Calculated properties

| Crystal | Symmetry | Case | Functional | Remark | Result | experiment |
|---|---|---|---|---|---|---|
| HfTiSi2O8 | I-4m2 | neutral hafnium antisite on the silicon site (Hf_Si) (site 2 of 2), 36-site supercell, all Δμ = 0 relative to the elemental phases | DFT-PBE | doubtful | formation enthalpy 1.5 eV | - |
| β-tin nitride (0001) surface | - | thickness t = 8.6 Å | rev-vdW-DF2 | doubtful: it includes the strain energy of another functional's geometry | surface energy σ 1.7 J m-2 | - |
| MoGeSi (110) surface | I4mm | thickness t = 9.3 Å | DFT-PBE | - | workfunction 4.2 eV | - |
| Hf3Zr2S3Se7 | P3m1 | chlorine at the sulfur position (Cl_S) (site 3 of 3), 1 out of 9 | rVV10 | doubtful | total spin moment per cell 0.473 Bohr magnetons; highest spin moment of any atom 0.061 Bohr magnetons | - |
| TiMoN2 | P-3m1 | - | rVV10 | - | calculated band gap 0.0 eV | - |
| zinc-blende iron mononitride (110) surface | - | thickness t = 6.0 Å | DFT-r2SCAN | - | ionization potential 5.3 eV | - |
| wurtzite GaN | P63mc | (11-20) surface, 11.1 Å film | PBE0@PBE | - | ionization potential 7.1 eV | GaN (P63mc): ionisation energy 7.5 eV (p-type; sum of electron affinity and band gap) |
| rhombohedral Bi2Se3 | R-3m | sheet, 3 layers | r2SCAN+rVV10 | - | ionization potential 5.7 eV | - |
| AgScS2 | R3m | (11-20) surface, 5.6 Å film | DFT-PBE | - | avg. NN distance r_NN 2.447 Å; film thickness measured between the outermost atomic centers 4.174 Å; shortest nearest-neighbor distance 2.385 Å | - |
| Sn2AsBr | Pmn21 | two-dimensional crystal, layer count 2 | rev-vdW-DF2 | - | calculated direct band gap 0.857 eV | - |
| Ti2GeSi3 | C2 | - | DFT-PBEsol | - | average DOS within approximately ±0.4 eV of the Fermi level 0.360 states/eV per atom | - |
| NiCuZn2 | Pmmm | - | DFT-PBEsol | - | min. optical phonon freq. at Γ (imag. as negative) 134.0 1/cm | - |
| In3GaAs4 | P-43m | neutral Ga vacancy, 32-atom cell | PBE+D3 | doubtful | total spin moment per cell 0.000 Bohr magnetons; highest spin moment of any atom 0.000 Bohr magnetons | - |
| half-Heusler ScPdSb | F-43m | (110) surface, 4.4 Å film | BLYP | doubtful: it includes the strain energy of another functional's geometry | surface energy σ 0.8 J m-2 | - |
| Si2GeSn | R3m | (11-20) surface, 4.1 Å film, hydrogen-capped | PET-OMAD-S (machine-learned potential) | - | surface energy γ relative to the bulk crystal and gas-phase H2 0.187 J m-2 | - |
| ZrTiC (11-20) surface | R3m | thickness t = 8.0 Å | DFT (LDA) | - | average DOS within approximately ±0.2 eV of the Fermi level 0.955 states/eV per atom | - |
| InAlAsP | Cm | - | DFT-r2SCAN | - | calculated band gap 1.6 eV | - |
| La5Sb3 | P63/mcm | neutral La vacancy (5-fold site), 32-atom cell, La-rich | DFT-PBEsol | - | formation enthalpy 2.5 eV | - |
| GaB3P4 | P-43m | - | DFT-r2SCAN | - | direction-averaged hole mass m_h (harmonic mean) 0.240 m_0 | - |
| Cr3Si-type Mo3Os | - | ruthenium at the osmium position (Ru_Os), 1 out of 8 | r2SCAN+rVV10 | - | average DOS within approximately ±0.4 eV of the Fermi level 0.912 states/eV per atom | - |
| Al4SbPAs2 | Pm | neutral phosphorus vacancy defect (Vac_P), 32-site supercell, all Δμ = 0 relative to the elemental phases | vdW-DF-C09 | doubtful: it includes the strain energy of another functional's geometry | formation enthalpy 4.1 eV | - |
| MgCdZn2S4 | P3m1 | neutral sulfur vacancy defect (Vac_S) (next to 1 Cd and 3 Zn), 32 atoms per supercell | HSE06@PBE | - | calculated maximum bandgap in the neighbourhood of the Fermi energy 2.192 eV; calculated HOMO-LUMO gap 2.192 eV | - |
| NbWSe2Te2 | P-6m2 | - | r2SCAN+rVV10 | doubtful | average DOS within approximately ±0.4 eV of the Fermi level 0.474 states/eV per atom | - |
| germanium carbide | P63/mmc | two-dimensional crystal, layer count 2 | DFT (LDA) | - | electron affinity χ 3.9 eV | - |
| ZrVC2 | P4/mmm | neutral C vacancy (next to 2 V and 4 Zr), under +1.5% of biaxial strain in the (001) plane, 32-atom cell | DFT-PBE | - | average DOS within approximately ±0.4 eV of the Fermi level 0.437 states/eV per atom | - |
| antifluorite Na2S | Fm-3m | (110) surface, 13.9 Å film | MACE-MPA-0+D3(BJ) (machine-learned potential) | - | surface energy σ 0.6 J m-2 | - |
| Ga4PAsSb2 | P1 | neutral arsenic vacancy defect (Vac_As), 32-site supercell, all Δμ = 0 relative to the elemental phases | WC | doubtful: it includes the strain energy of another functional's geometry | formation enthalpy 2.1 eV | - |
| monteponite (cadmium oxide) | - | (001) surface, thickness t = 14.1 Å | DFT (LDA) | doubtful: it includes the strain energy of another functional's geometry | surface energy σ 0.9 J m-2 | CdO (Fm-3m): mean surface energy 0.5 J/m² (rough surface enthalpy from heat of dissolution of powder, heat of solution calorimetry) |
| EuZn2PAs (11-20) surface | P3m1 | thickness t = 6.1 Å | DFT-PBEsol | - | surface energy σ 0.9 J m-2 | - |
| CdZn2Te3 | I-4m2 | - | HSE06@PBE | - | calculated direct band gap 1.868 eV | - |
| cobalt (001) surface | Fm-3m | thickness t = 20.8 Å | DFT-PBEsol | - | workfunction 4.8 eV | Co (fcc, Fm-3m): work function 5 eV |
| NbWS4 | P-6m2 | neutral tungsten vacancy defect (Vac_W), 24-site supercell, all Δμ = 0 relative to the elemental phases | MACE-MPA-0 (machine-learned potential) | doubtful: it includes the strain energy of another functional's geometry | formation enthalpy 4.2 eV | - |